{"formula": "chalcopyrite CdGeP2", "case": "-1.5% uniaxial strain along [001], other dimensions held", "xc": "r2SCAN meta-GGA", "total energy per atom referenced to zero strain [meV atom⁻¹]": 1.600, "uniaxial tensile stress (negative in compression) [GPa]": -1.528}
{"formula": "Ir2YMgGe2", "sg": "P-3m1, no. 164", "xc": "SevenNet-0 (machine-learned potential)", "G_VRH [GPa]": 34.91, "Hill Young's modulus EH [GPa]": 96.09, "elastic stiffness c11 [GPa]": 209.0, "elastic stiffness c12 [GPa]": 121.9, "elastic stiffness c13 [GPa]": 86.66, "elastic stiffness c33 [GPa]": 171.5}
{"formula": "ZnBe5", "sg": "F-43m, no. 216", "xc": "DFT (PBEsol)", "E_form [eV atom⁻¹]": 0.06}
{"formula": "Rb2KInI4", "sg": "P2/m", "xc": "PET-OMat-S (machine-learned potential)", "G_VRH [GPa]": 4.85, "Hill Young's modulus EH [GPa]": 12.56, "max. Γ phonon freq. (computed cell) [cm^-1]": 98.56, "Poisson's ratio (Voigt–Reuss–Hill average)": 0.294, "longitudinal sound speed in the polycrystalline material [km/s]": 2.167, "transverse acoustic velocity vT in polycrystalline form [km/s]": 1.171}
{"formula": "ZnHg2Mg2S5", "sg": "Cm, no. 8", "xc": "r²SCAN+D3(BJ)-ATM", "remark": "doubtful: it includes the strain energy of another functional's geometry", "E_form [eV atom⁻¹]": -0.98}
{"formula": "RhCaO6Cl", "sg": "P312, no. 149", "xc": "LAK", "remark": "doubtful", "me* [m0]": 1.47}
{"formula": "AuAg2RbS2", "sg": "C2/m, no. 12", "xc": "MVS", "theoretical minimum vertical band gap [eV]": 2.533}
{"formula": "Sn2KCsO3", "sg": "C2, no. 5", "xc": "MACE-MPA-0+D3(BJ) (machine-learned potential)", "G_VRH [GPa]": 10.88, "Hill Young's modulus EH [GPa]": 27.58, "Poisson's ratio (Voigt–Reuss–Hill average)": 0.268, "longitudinal sound speed in the polycrystalline material [km/s]": 2.785, "transverse acoustic velocity vT in polycrystalline form [km/s]": 1.569, "Debye temperature derived from elastic moduli [K]": 178.8}
{"formula": "Ga2Co", "sg": "P4/mmm, no. 123", "case": "+2% biaxial strain in the (110) plane, other dimensions held", "xc": "r2SCAN meta-GGA", "electrical resistivity at 300 K [micro-ohm cm]": 11.3}
{"formula": "Ca2SnGeTe4", "sg": "P2/m", "xc": "B3LYP", "Debye temperature derived from elastic moduli [K]": 231.6}
{"formula": "MgCd3S2Se2", "sg": "R3m", "case": "at 3 GPa", "xc": "DFT (PBEsol)", "remark": "doubtful", "relative permittivity εr (electronic contribution, averaged over directions)": 6.350, "isotropically averaged refractive index n(λ → ∞)": 2.520}
{"formula": "Ni4Mg2AsP3", "sg": "Amm2, no. 38", "xc": "PBEsol+DMFT", "largest screened d-shell local moment in the paramagnetic phase [μB]": 0.041, "largest instantaneous d-electron local moment [μB]": 0.956, "mass enhancement factor": 1.183}
{"formula": "CuNi2Mo", "sg": "P4/mmm, no. 123", "xc": "r2SCAN meta-GGA", "E_form [eV atom⁻¹]": 0.03}
{"formula": "WNbC", "sg": "P4/nmm, no. 129", "xc": "HSE06 hybrid DFT", "mean density of states in a window of roughly ±0.2 eV centred on EF [states/eV per atom]": 0.422}
{"formula": "MgCd2Se3", "sg": "Imm2, no. 44", "xc": "PET-OMat-S (machine-learned potential)", "remark": "without LO-TO splitting", "highest phonon wavenumber at q = 0 (without LO–TO splitting) [cm^-1]": 267}
{"formula": "GaRuZr", "sg": "P-62m, no. 189", "xc": "PET-OMat-S (machine-learned potential)", "elastic stiffness c44 [GPa]": 100.0, "Poisson's ratio (Voigt–Reuss–Hill average)": 0.322, "longitudinal sound speed in the polycrystalline material [km/s]": 5.363, "transverse acoustic velocity vT in polycrystalline form [km/s]": 2.748, "Debye temperature derived from elastic moduli [K]": 358.2}
{"formula": "CoIrAg", "sg": "I4mm", "xc": "PET-OMat-S (machine-learned potential)", "elastic stiffness c44 [GPa]": 76.17, "Poisson's ratio (Voigt–Reuss–Hill average)": 0.297, "longitudinal sound speed in the polycrystalline material [km/s]": 4.154, "transverse acoustic velocity vT in polycrystalline form [km/s]": 2.233, "Debye temperature derived from elastic moduli [K]": 305.3}
{"formula": "Sc3Zn", "sg": "I4/mmm", "xc": "DFT (PBEsol)", "basal-plane ρλ [10⁻¹⁶ Ω m²]": 11.81, "ρ × λ parallel to the c axis [10⁻¹⁶ Ω m²]": 9.413}
{"formula": "P2O2Te", "sg": "I4/mmm", "xc": "DFT-LDA", "atomic volume [A^3/atom]": 13.6}
{"formula": "RuTi2NbN4", "sg": "P3m1, no. 156", "xc": "DFT (PBEsol)", "remark": "doubtful", "electrical resistivity at 300 K [micro-ohm cm]": 132.4}
{"formula": "SnAlBaH", "sg": "P3m1, no. 156", "xc": "HSE06 hybrid DFT", "atomic volume [A^3/atom]": 24.3}
{"formula": "ZnGeP2", "sg": "Pna21, no. 33", "xc": "DFT (PBEsol)", "remark": "doubtful", "relative permittivity εr (electronic contribution, averaged over directions)": 11.76, "isotropically averaged refractive index n(λ → ∞)": 3.429, "experiment": "ZnGeP2 (chalcopyrite, I-42d): electronic permittivity = 10.07, refractive index = 3.09"}
{"formula": "GeSe2", "sg": "Fdd2, no. 43", "xc": "DFT (PBEsol)", "lattice parameter a [angstrom]": 8.195, "lattice parameter b [angstrom]": 8.202, "cell parameter along the c axis [angstrom]": 9.590, "mass per unit volume [g/cc]": 4.751, "average nearest-neighbor distance [angstrom]": 2.375, "average distance from Ge to its 4 nearest neighbors [angstrom]": 2.375, "experiment": "GeSe2 (amorphous): density = 4.22 g/cm³"}
{"formula": "Ta5W4", "sg": "P-3m1", "xc": "DFT (PBEsol)", "elastic stiffness c33 [GPa]": 379.8, "elastic stiffness c44 [GPa]": 77.18, "Poisson's ratio (Voigt–Reuss–Hill average)": 0.361, "longitudinal sound speed in the polycrystalline material [km/s]": 4.427, "transverse acoustic velocity vT in polycrystalline form [km/s]": 2.064, "Debye temperature derived from elastic moduli [K]": 271.1}